compound; space group; case; method; remark; result
cubic diindium trioxide; -; tellurium on the oxygen site, net magnetization 0 μB (q = +2), 1 μB (q = +1); DFT-HSE06; "one charge is never the lowest (negative U); from an extrapolated curve; such barriers missed their lab check, and real ones can be far lower"; "classical electron trapping barrier from configuration-coordinate potential energy curves, defect charge +2 before capture 0.15 eV; Marcus activation energy for electron capture by the defect in charge state +2 0.15 eV"
wurtzite GaN; P63mc; O on N's site next to a vacancy of Ga, net spin 1 μB at charge -1 and 0 μB at charge -2; DFT-HSE06; "from an extrapolated curve; such barriers missed their lab check, and real ones can be far lower"; classical hole capture barrier at charge -2 from the configuration coordinate diagram 1.18 eV
beta-Ga2O3; C2/m; Hf on Ga's site next to a vacancy of Ga, on the Ga site with 4 O neighbours at a mean 1.84 Å and the Ga site with 4 O neighbours at a mean 1.84 Å, net spin 2 μB at charge +2 and 1 μB at charge +1; DD-r²SCAN; "one charge is never the lowest (negative U); the pair isn't bound at some charges; the carrier changes its orbital on the way; one vibration describes it poorly; the host also self-traps holes; from an extrapolated curve; such barriers missed their lab check, and real ones can be far lower"; classical hole capture barrier at charge +1 from the configuration coordinate diagram 0.00 eV
HfZrO4; Pc; vacancy of O next to interstitial H, on the O site with 2 Hf + 1 Zr neighbours at a mean 2.11 Å, net spin 0 μB at charge +3 and 1 μB at charge +2; DD-r²SCAN; "one charge is never the lowest (negative U); the pair isn't bound at some charges; the host also self-traps holes; such barriers missed their lab check, and real ones can be far lower"; "classical hole capture barrier at charge +2 from the configuration coordinate diagram 2.05 eV; Marcus activation energy for hole capture by the defect in charge state +2 1.65 eV"
BN; F-43m; interstitial H, net spin 0 μB at charge +1 and 1 μB at charge 0; DFT-r2SCAN; "from an extrapolated curve; such barriers missed their lab check, and real ones can be far lower"; classical electron trapping barrier from configuration-coordinate potential energy curves, defect charge +1 before capture 0.24 eV
hexagonal La2O3; P-3m1; interstitial O, net spin 1 μB at charge -1 and 0 μB at charge -2; DFT-HSE06; "one charge is never the lowest (negative U); the carrier changes its orbital on the way; such barriers missed their lab check, and real ones can be far lower"; "classical electron trapping barrier from configuration-coordinate potential energy curves, defect charge -1 before capture 0.89 eV; Marcus activation energy for electron capture by the defect in charge state -1 1.13 eV"
α-Al2O3; R-3c; W on Al's site, net spin 1 μB at charge +2 and 2 μB at charge +1; DFT-HSE06; "a lower state was found; from an extrapolated curve; such barriers missed their lab check, and real ones can be far lower"; classical hole capture barrier at charge +1 from the configuration coordinate diagram 0.95 eV
aluminium nitride (AlN); -; iridium on the aluminum site, net magnetization 1 μB (q = +1), 2 μB (q = 0); DFT-r2SCAN; "from an extrapolated curve; such barriers missed their lab check, and real ones can be far lower"; "classical electron trapping barrier from configuration-coordinate potential energy curves, defect charge +1 before capture 2.08 eV; classical hole capture barrier at charge 0 from the configuration coordinate diagram 0.58 eV"